Calculated properties

We ran r2SCAN ΔSCF on r2SCAN+rVV10 geometries on a surface Zr atom (bonded to 6 O, and to As of the adsorbate; 1.1 Å below the adsorbate-free surface's top heavy atom) beside intact adsorbed AsH3 on clean (-111)-oriented monoclinic ZrO2 surface (adsorbate coverage of 0.75 per nm²) (remark: its lab check passed, but had no case like this; less sure for a transition metal in a compound) and found that its core-level Zr 3d5/2 binding-energy shift (relative to the substrate's own line) is 0.13 eV, its initial-state part of the Zr 3d5/2 shift (relative to the substrate's own line) is 0.15 eV and its final-state (screening) part of the Zr 3d5/2 shift (relative to the substrate's own line) is -0.02 eV.